Calculated properties

formula, space group, system, method, result
VSn3Se8, P2/m, -, r2SCAN+D3(BJ), calculated E_gap 0.00 eV
YScInN3, "P3m1, trigonal", (10-10)-plane biaxial strain: -1.5%, DD-RSH-CAM, calculated minimum vertical band gap 3.186 eV
ordered CsLiS0.5Se0.5, "P4mm, tetragonal", -, MGGAC, hole eff. mass (directional harmonic avg.) 1.221 m₀
ordered Cs1.5KLi0.5Sb, "R-3m, rhombohedral", -, DFT-PBEsol, lowest zone-centre optic mode frequency (negative when imaginary) 33.01 cm⁻¹